Simulation summary

compound; symmetry; case; method; remark; result
AgK₃H₂N₂; R3m; -; r²SCAN; doubtful; N(E) within ~0.4 eV of EF 0.181 states/eV per atom
TiWS₂Te₂; P6̄m2; -; RPBE; -; "N(E) within ~0.4 eV of EF 0.523 states/eV per atom; highest spin magnetic moment among all atomic sites 0.022 μ_B"
PbAg₃; Fm3̄m; -; DFT-LDA; -; "N(E) within ~0.4 eV of EF 0.222 states/eV per atom; maximum zone-centre vibrational frequency of the computational cell 130.7 cm-1"
Mg6AlSn; P-6m2; In substituting for Mg (site 2 of 2), 1 in 18; DFT-LDA; -; N(E) within ~0.4 eV of EF 0.429 states/eV per atom
MnP-type NiSi; Pnma; Sb(Si), on 1 of 16 sublattice sites; GGA-PBE; -; N(E) within ~0.4 eV of EF 0.291 states/eV per atom
Tl2Al2P2SbAs; Pm; -; TPSS; -; N(E) within ~0.4 eV of EF 0.119 states/eV per atom
Sn₆CuAu₅; R3̄; -; LDA+SOC; -; N(E) within ~0.4 eV of EF 0.356 states/eV per atom
ZrTiN2; R-3m; Sn substituting for Ti, 1 in 7; GGA-PBE; -; N(E) within ~0.4 eV of EF 0.374 states/eV per atom
ReW₂NbS₈; Pmm2; -; rev-vdW-DF2; -; N(E) within ~0.4 eV of EF 0.365 states/eV per atom
Mo₄W₂TaTi; R3̄m; Fe(Ti), on 1 of 4 sublattice sites; r²SCAN; -; "N(E) within ~0.4 eV of EF 0.554 states/eV per atom; spin polarization around the Fermi energy 5.13 %; highest spin magnetic moment among all atomic sites 2.518 μ_B"
Pd₆GeSi₂; P31m; Li(Pd) (11-fold site), on 1 of 18 sublattice sites; GGA-PBEsol; -; N(E) within ~0.4 eV of EF 0.182 states/eV per atom
Ni₂PdCo₃Fe₆; Cmmm; Ru(Fe) (next to 4 Co, 4 Fe and 4 Ni), x_Ru = 16.7%; GGA-PBEsol; -; "N(E) within ~0.4 eV of EF 1.129 states/eV per atom; spin polarization around the Fermi energy -6.28 %; net spin magnetic moment per cell 17.28 μ_B; highest spin magnetic moment among all atomic sites 2.602 μ_B"
InBP₂; R3m; P(B)×, supercell size: 28 atoms; GGA-PBEsol; -; N(E) within ~0.4 eV of EF 0.155 states/eV per atom
NbAl₃Hf₂C₆; C2; -; optB88-vdW; -; N(E) within ~0.4 eV of EF 0.411 states/eV per atom
FeSe; P4/nmm; -; GGA-PBE; doubtful; N(E) within ~0.4 eV of EF 0.802 states/eV per atom
PtRu₅; P6̄m2; biaxially strained by +1.5% in the (0001) plane; GGA-PBE; -; N(E) within ~0.4 eV of EF 0.983 states/eV per atom